Calculated properties

[r2SCAN+rVV10//rev-vdW-DF2] decomposition of surface-bound SiF4 to surface-bound SiF3 and fluorine adatom on Mo(111) (remark: the same calculation in rev-vdW-DF2 missed its lab check; DFT didn't follow the whole path): activation barrier from the adsorbed reactant = 0.07 eV, energy of the transition state relative to the gas-phase reactant = -0.42 eV
[PBEsol + Landauer transport] MnP-type NiSi(010) / H (7 atoms/nm²) / MnP-type NiSi(010) stack, stacking from bottom to top, close-packed rows parallel (remark: the same calculation in r2SCAN missed its lab check on sharp joins of pure metals; an idealized interface; a lower structure may exist): specific resistance = 0.383 fΩ m², mean electron reflection probability = 18.0 %, Landauer conductance per area = 0.4701 ×10¹⁵ S/m²
[transition-state theory on rev-vdW-DF2//r2SCAN+rVV10 (no better than guessing on published processes)] bare tetragonal W2N(001), of the β-Mo2N type versus amorphous HfO2 with 6.7 OH per nm², initial uptake of MoO2Cl2 with no inhibitor, P_prec = 10 Pa (remark: this method missed its lab check on sticking probabilities; first steps on ideal surfaces, not a film's selectivity; one patch of a glass that a learned potential made; the slab has a lower form; this approach missed its lab check on selectivity; uptake on W2N(001) may be too high): log10 of the uptake rate on W2N(001) over that on HfO2 (250 °C) = 0.0, log10 of the uptake rate on W2N(001) over that on HfO2 (400 °C) = 0.1, log10 of the uptake rate on W2N(001) over that on HfO2 (550 °C) = 0.4
[HSE06] 4H-silicon carbide, Ga_Si–V_C, Si on h and C on k, m = 1 μB at charge 0, m = 0 μB at charge -1, q = 0 in a metastable configuration (remark: such barriers missed their lab check, and real ones can be far lower): classical capture barrier from the configuration-coordinate curves (electron capture at charge 0) = 0.01 eV, Marcus capture barrier (electron capture at charge 0) = 0.00 eV, classical capture barrier from the configuration-coordinate curves (hole capture at charge -1) = 2.20 eV, Marcus capture barrier (hole capture at charge -1) = 1.39 eV
[r2SCAN] a-In–Ga–Zn–O with cation ratio In:Ga:Zn = 2:1:1, O atom (bonded to 1 In, 1 Ga and 2 Zn; 2.96 Å from the defect) at an O vacancy holding one H (charge +1; as H on metal; the missing O was bonded to 1 In, 1 Ga and 1 Zn; nearest metals Zn at 1.7 Å, In at 2.1 Å, Ga at 2.5 Å, Ga at 3.0 Å and Zn at 3.6 Å) (remark: such values missed their lab check; a learned potential made the glass; includes a lasting rearrangement of the glass): quadrupole coupling C_Q of ¹⁷O = -2.23 MHz, field-gradient asymmetry η = 0.85
[HSE06 (partly with r2SCAN force constants) + T-matrix and Boltzmann transport] InAs (indium arsenide), F_i center, q = -1, n_def = 1 × 10²⁰ cm⁻³, no scattering by free carriers (remark: the same calculation in r2SCAN missed its lab check on dopants that give free carriers; the defect's scattering is probably a little low): mean phonon-defect scattering rate from the force-constant change alone (0.5 THz) = 0.059 ns⁻¹, mean phonon-defect scattering rate from the force-constant change alone (1 THz) = 2.1 ns⁻¹, mean phonon-defect scattering rate from the force-constant change alone (1.5 THz) = 60 ns⁻¹, mean phonon-defect scattering rate from the force-constant change alone (2 THz) = 30 ns⁻¹
[LAK on r2SCAN geometries] a-In–Ga–Zn–O with cation ratio In:Ga:Zn = 4:1:1, O atom (bonded to 3 In and 1 Ga; 2.79 Å from the defect) at an O vacancy (charge 0; the missing O was bonded to 4 In; nearest metals In at 1.7 Å, In at 1.9 Å, In at 2.4 Å, In at 2.7 Å and In at 3.5 Å) (remark: such values missed their lab check; a learned potential made the glass): quadrupole coupling C_Q of ¹⁷O = 3.83 MHz
[LAK on r2SCAN geometries] amorphous In-Ga-Zn oxide (In:Ga:Zn = 1:1:2), O atom (bonded to 1 In and 3 Zn; 3.74 Å from the defect) at an O vacancy holding two H (charge 0; as two H on metals; the missing O was bonded to 1 In and 3 Zn; nearest metals Zn at 1.8 Å, In at 2.1 Å, Zn at 2.1 Å, Zn at 2.6 Å and Zn at 3.5 Å) (remark: such values missed their lab check; a learned potential made the glass): quadrupole coupling C_Q of ¹⁷O = 2.65 MHz
[RPBE//rev-vdW-DF2] reaction Ir(EtCp)(CO)* → Ir(EtCp)* + CO* on Ir(111) (remark: this method puts whole depositions too far uphill): reaction energy (each species adsorbed separately) = -0.48 eV
[PBEsol on r2SCAN geometries] amorphous TaN with one Ta atom replaced by Sb, sample mean, one value per site (remark: not checked against measurements; a learned potential made the glass; some hops don't start from their lowest state; some hops differ from the host atom's; only 2 sites gave a value; sites were chosen for an easy hop of the host's atom): binding energy to a neighbouring Ta vacancy (positive if they attract) = 1.09 eV, activation energy of the vacancy hop relative to Ta's own (barrier difference less binding) = -2.23 eV
[scalar-relativistic ωB97M-V] isolated neutral Zn–Sr diatomic system, lowest electronic state found, relative to the separated-atom limit (remark: not checked against measurements): interaction energy (3.25 Å apart) = 0.125 eV, interaction energy (3.5 Å apart) = 0.015 eV
[HSE06 ΔSCF on r2SCAN+rVV10 geometries] α-cristobalite SiO2(101) slab with single (Q3) silanols at a coverage of 4.9 nm⁻², Mo atom (in C4H13MoN2; bonded to H and 2 N, and to O of the surface) of the adsorbed product of the step O-Mo(NMe2)3* → O-MoH(NMe2)2* + MeN=CH2 (earlier: Mo(NMe2)4 binds at O-H and loses NMe2 as HNMe2), at a coverage of 0.61/nm² (remark: its lab check passed, but had no case like this; not fully relaxed in its magnetic state; its calibration, in a metal, may not carry over; the product may have lower forms; less sure for a transition metal in a compound): core-level Mo 3d5/2 binding energy (from the vacuum level of the adsorbate-free surface, calibrated to one measured line) = 235.46 eV
[r2SCAN-D4//ωB97X-D3(BJ)] gas-phase dissociative electron attachment e⁻ + SiH3(iPr-amd) → SiH3⁻ + iPr-amd, iPr-amd: N,N'-diisopropylacetamidinato (remark: not checked against measurements): thermochemical threshold energy at 0 K = 2.26 eV
[B2GP-PLYP-D3(BJ)//ωB97X-D3(BJ)] gas-phase dissociative ionization e⁻ + GeMeEt → GeEt + CH3⁺ + 2 e⁻ (remark: not checked against measurements): thermochemical threshold energy at 0 K = 12.46 eV
[PBEsol (partly with r2SCAN force constants) + T-matrix and Boltzmann transport] InP (indium phosphide), Be_In center, q = -1, n_def = 1 × 10²⁰ cm⁻³, no scattering by free carriers (remark: the same calculation in r2SCAN missed its lab check on dopants that give free carriers; the defect's scattering is probably a little low): lattice thermal conductivity at 200 K = 35.9 W/(m K), lattice thermal conductivity at 400 K = 19.7 W/(m K), lattice thermal conductivity at 600 K = 13.0 W/(m K)
[r2SCAN+rVV10] unsupported (11-20) slab of corundum-type α-Ga2O3 (space group R-3c) containing 6 cation layers, planes indexed using lattice constants 5.0, 5.0, 13.4 Å, after adsorption of 2 H2O on each face of the 39 Å² cell (remark: this method missed its lab check): surface energy (mean of both faces, relative to the crystal and free H2O at 0 K) = 0.41 J/m2, energy change from the bare film (per H2O taken up, negative if favorable) = -1.808 eV
[PBEsol] Al1 Pd1 (No. 198), anti-site disordering, chemical long-range order 0.00 on a scale from 0 for random to 1 for ordered (remark: the lattice partly rebuilt itself on relaxing; a cell changed shape, which a film might not allow): density of states at the Fermi level = 0.30 states/(eV atom), energy above the perfect crystal = 0.242 eV/atom
[RPBE//rev-vdW-DF2] AlH3/NiAl(110) with mixed Al/Ni termination (remark: the same calculation in rev-vdW-DF2 missed its lab check on binding energies): harmonic free energy of adsorption at 10 Pa (200 °C) = -0.39 eV, harmonic free energy of adsorption at 10 Pa (300 °C) = -0.14 eV, harmonic free energy of adsorption at 10 Pa (400 °C) = 0.10 eV
[r2SCAN] Ti at the fcc Cu Σ27(115)[1-10] symmetric tilt grain boundary, X_Cu substitutional at the GB, distance to GB plane 2.0 Å, one X atom per 1.00 nm² (remark: this method missed its lab check): segregation energy from a substitutional site in bulk Cu (negative if bound) = -0.08 eV
[r2SCAN] interstitial O in amorphous In-Ga-Zn oxide (In:Ga:Zn = 1:3:6), charge 0, as a peroxide ion, with O bonded to Zn at 1.97 Å, In at 2.19 Å, and O bonded to Ga at 1.86 Å, Zn at 2.13 Å, Zn at 2.23 Å (remark: a learned potential made the glass): O-O bond length = 1.495 Å, highest harmonic wavenumber of the defect's atoms, with the host held = 837 cm-1, mean Bader charge of that O = -0.71 e
[RPBE] AuCu3-type lanthanum tristannide (remark: not checked against measurements; the lattice has imaginary phonons at 295 K in one or more functionals): squared Drude plasma energy = 45.2 eV²
[LAK on r2SCAN geometries] a-InGaZnO4 obtained at a quenching rate of 270 K ps⁻¹, Ga atom (neighbours O at 1.80, 1.81 and 1.84 Å; H at 1.70 Å; nearest metal Zn at 3.02 Å; 1.7 Å from the defect) at an O vacancy holding one H (charge -1; as H on metal; the missing O was bonded to 1 In, 1 Ga and 2 Zn; nearest metals Ga at 1.9 Å, Zn at 2.1 Å, In at 2.3 Å, Ga at 2.4 Å and Zn at 2.5 Å) (remark: such values missed their lab check; a learned potential made the glass; metals trap two of the electrons, and in HSE06 such forms are almost never as stable as charge +1): quadrupole coupling C_Q of ⁷¹Ga = 15.3 MHz, field-gradient asymmetry η = 0.86
[LAK on r2SCAN geometries] amorphous In-Ga-Zn oxide (In:Ga:Zn = 1:2:1), O vacancy (charge +1; the missing O was bonded to 1 Ga and 3 Zn; nearest metals Zn at 1.8 Å, Zn at 1.8 Å, Zn at 2.1 Å, Ga at 2.7 Å and In at 3.5 Å) (remark: not checked against measurements; a learned potential made the glass; it may ionize in a larger cell; this form is never the stable one in HSE06): standard deviation of the whole ESR pattern from In, Ga and H hyperfine splittings = 18.8 mT, standard deviation of the whole ESR pattern from In, Ga and H hyperfine splittings (without the nucleus that adds most) = 14.2 mT, participation ratio of the spin (as a share of a cell of about 170 atoms) = 0.062
[ωB97X-D3(BJ)] gaseous HfCp2Cl2⁺, doublet, cation of: dichlorobis(cyclopentadienyl)hafnium: highest Hirshfeld spin population on one cyclopentadienyl ligand = 0.59, Hirshfeld spin population on each Cl atom = 0.04